diamond cubic Si (Fd-3m), Se on Si's site next to interstitial O, charge 0, Cs symmetry / PBEsol at r2SCAN's lattice / ⟨d(O–Si)⟩ (defect O, 2 neighbors, 64-site cell, 1 k-point): 1.634 Å